First-principles data

formula; case; functional; remark; result
amorphous Si3N4 surface with 4.3 NH2 nm⁻² and 4.3 NH nm⁻²; "reaction [C2H3O2]* + HfCl4 → Cl* + [C2H3O2]HfCl3 at a full inhibitor layer of acetic acid (bound by AcOH + NH2* → C2H3O2* + NH3; 4.3 per nm²), in-plane cell area 1.16 nm²"; r2SCAN+rVV10; "not checked against measurements; its edge-sharing tetrahedra may be unusually reactive; one patch of a glass that a learned potential made; the slab has a lower form"; "energy of the transition state with respect to the separated reactants 1.01 eV; reaction barrier from the adsorbed state 2.82 eV; reaction energy to the adsorbed products, relative to the separated reactants -0.55 eV; ΔE_r for non-interacting reactants going to non-interacting products 0.19 eV"
W(110) (clean surface); "reaction [S]* + HfCp(NMe2)3 → NMe2* + [S]Hf(C5H5)(NMe2)2* (HfCp(NMe2)3 = (cyclopentadienyl)tris(dimethylamido)hafnium) at a full inhibitor layer of benzenethiol (bound by PhSH → C6H5* + S* + ½ H2; 2.0 per nm²), in-plane cell area 1.48 nm²"; optB88-vdW//r2SCAN+rVV10; "not checked against measurements; from a constrained structure, not a true saddle"; "energy of the transition state with respect to the separated reactants 1.11 eV; reaction barrier from the adsorbed state 2.27 eV"
amorphous Al2O3 with 7.2×10¹⁴ OH/cm²; reaction O-H* + WOCl4 → O-WOCl3* + HCl, in-plane cell area 1.11 nm²; HSE06-D3(BJ)//r2SCAN+rVV10; "r2SCAN+rVV10 missed its lab check on barriers; a higher saddle may lie on the way; one patch of a glass that a learned potential made; other bonds change too; the slab has a lower form"; energy of the transition state with respect to the separated reactants -1.50 eV
hydrogenated amorphous silicon carbonitride (a-SiCN:H, 39 at.% H, Si36N22C28H54 cell); reaction Si-C + H2O → Si-OH + H-C of one molecule with one Si-C bond, lowest value found among bonds of this type; rev-vdW-DF2 on r2SCAN+rVV10 geometries; "barely checked against measurements; the glass is a bond-switching model; probably about 0.2 eV too low, to judge by coupled cluster on molecules"; saddle-point energy (isolated molecule + pristine glass taken as zero) 0.63 eV
amorphous SiO2 with 4.1×10¹⁴ OH/cm²; reaction O-H* + HfCpCl3 → O-HfCl3* + CpH (HfCpCl3 = trichloro(cyclopentadienyl)hafnium), in-plane cell area 1.45 nm²; optB88-vdW//r2SCAN+rVV10; "r2SCAN+rVV10 missed its lab check on barriers; one patch of a glass that a learned potential made; the reference surface relaxed to a lower form; the slab has a lower form"; energy of the transition state with respect to the separated reactants -0.08 eV
amorphous HfO2 with 6.7×10¹⁴ OH/cm²; "reaction Ru(tmm)(CO)3 → Ru(tmm)(CO)2* + CO (Ru(tmm)(CO)3 = tricarbonyl(trimethylenemethane)ruthenium) at a full inhibitor layer of butylphosphonic acid (bound by BuPO3H2 + OH* → PC4H10O3* + H2O; 3.3 per nm²), less one molecule per cell,, in-plane cell area 1.19 nm²"; rev-vdW-DF2//r2SCAN+rVV10; "not checked against measurements; an unconfirmed saddle; one patch of a glass that a learned potential made"; "energy of the transition state with respect to the separated reactants 1.42 eV; reaction barrier from the adsorbed state 2.18 eV; inhibitor-induced shift in transition-state energy (inhibited minus uninhibited surface, each at its best site) 0.53 eV"
clean TiN(100) surface; "reaction [C6H4N3]* + Ru(tmm)(CO)3 → [C6H4N3]Ru(tmm)(CO)2* + CO (Ru(tmm)(CO)3 = tricarbonyl(trimethylenemethane)ruthenium) at a full inhibitor layer of benzotriazole (bound by benzotriazole → C6H4N3* + ½ H2; 5.0 per nm²), less one molecule per cell,, in-plane cell area 1.78 nm²"; optB88-vdW//r2SCAN+rVV10; "not checked against measurements; from a constrained structure, not a true saddle"; "energy of the transition state with respect to the separated reactants 4.60 eV; reaction barrier from the adsorbed state 5.17 eV"
Mo(110) (clean surface); "reaction [C4H9S]* + MoOF4 → F* + [C4H9S]MoOF3* at a full inhibitor layer of butanethiol (bound by BuSH → C4H9S* + ½ H2; 5.9 per nm²), less one molecule per cell,, in-plane cell area 1.54 nm²"; rev-vdW-DF2//r2SCAN+rVV10; "not checked against measurements; a structure isn't fully relaxed; from a constrained structure, not a true saddle; its electronic state is in doubt; the top may be a constrained point on the way into the layer"; energy of the transition state with respect to the separated reactants -1.10 eV
Ru(0001) (clean surface); "reaction Ru(EtCp)2 → C14H17Ru* + H* (by C-H scission; Ru(EtCp)2 = bis(ethylcyclopentadienyl)ruthenium) at a full inhibitor layer of methanethiol (bound by MeSH → CH3S* + ½ H2; 6.3 per nm²), less one molecule per cell,, in-plane cell area 1.57 nm²"; optB88-vdW//r2SCAN+rVV10; not checked against measurements; "energy of the transition state with respect to the separated reactants 0.49 eV; reaction barrier from the adsorbed state 1.42 eV; inhibitor-induced shift in transition-state energy (inhibited minus uninhibited surface, each at its best site) 2.17 eV; reaction energy to the adsorbed products, relative to the separated reactants -0.06 eV"
bare Cu(111); "reaction Ru(tmm)(CO)3 → Ru(tmm)(CO)2* + CO* (Ru(tmm)(CO)3 = tricarbonyl(trimethylenemethane)ruthenium) at a full inhibitor layer of aniline (bound by aniline → C6H6N* + ½ H2; 5.4 per nm²), 1.48 nm² cell"; r2SCAN+rVV10; "not checked against measurements; a higher saddle may lie on the way; a surface atom is drawn up, over an unknown barrier; an unconfirmed saddle"; "energy of the transition state with respect to the separated reactants 2.06 eV; reaction barrier from the adsorbed state 2.43 eV; inhibitor-induced shift in transition-state energy (inhibited minus uninhibited surface, each at its best site) 2.82 eV"
Mo native oxide, modeled as a-MoO3 with 4.1 OH/nm²; "reaction O-H* + Hf(NMe2)4 → O-Hf(NMe2)3* + HNMe2 (Hf(NMe2)4 = tetrakis(dimethylamido)hafnium) at a full inhibitor layer of ethanol (bound by EtOH + OH* → C2H5O* + H2O; 3.4 per nm²), less one molecule per cell,, in-plane cell area 1.46 nm²"; rev-vdW-DF2//r2SCAN+rVV10; "not checked against measurements; a structure isn't fully relaxed; from a constrained structure, not a true saddle; may be too low, as electrons probably enter the slab's coarsely sampled conduction band; one patch of a glass that a learned potential made; the true top may be higher"; energy of the transition state with respect to the separated reactants -1.64 eV
methyl-terminated OSG (SiCOH) with Me/Si ≈ 0.33 (Si30C10O55H30 cell); reaction Si-CH3 + NH3 → Si-NH2 + CH4 of one molecule with one Si-CH3 bond, single typical site: bond length 1.83 Å, Si under attack with 3 O and 1 C neighbors, departing C with 3 H and 1 Si neighbors and angles to the bond of 109°, 111° and 112°; rev-vdW-DF2 on r2SCAN+rVV10 geometries; "barely checked against measurements; the glass is a bond-switching model; probably about 0.2 eV too low, to judge by coupled cluster on molecules"; "saddle-point energy (isolated molecule + pristine glass taken as zero) 2.11 eV; E_a (from the molecule's lowest state next to the bond) 2.48 eV"
amorphous SiOCN with 11 at.% H (Si40O40N18C10H14 model); reaction Si-C + NH3 → Si-NH2 + H-C of one molecule with one Si-C bond, at one 1.89 Å bond picked for a low transition state, with the attacked Si bonded to 2 O, 1 N and 1 C, and the leaving C to 2 H and 2 Si at angles of 101°, 111° and 118° to the bond; rev-vdW-DF2 on r2SCAN+rVV10 geometries; "barely checked against measurements; the glass is a bond-switching model; probably about 0.2 eV too low, to judge by coupled cluster on molecules"; "saddle-point energy (isolated molecule + pristine glass taken as zero) 1.18 eV; E_a (from the molecule's lowest state next to the bond) 1.29 eV"
Si28B6P4O75 glass (a borophosphosilicate with Si, B and P in the atomic proportions 14:3:2); reaction Si-O + HF → Si-F + H-O of one molecule with one Si-O bond, one typical bond, r = 1.61 Å, θ(Si–O–Si) = 150°, nearest neighbors of attacked Si: 4 O, of leaving O: 2 Si; PBE0-D3(BJ) on r2SCAN+rVV10 geometries; "barely checked against measurements; the glass is a bond-switching model; probably about 0.2 eV too low, to judge by coupled cluster on molecules"; "saddle-point energy (isolated molecule + pristine glass taken as zero) 1.14 eV; E_a (from the molecule's lowest state next to the bond) 1.51 eV"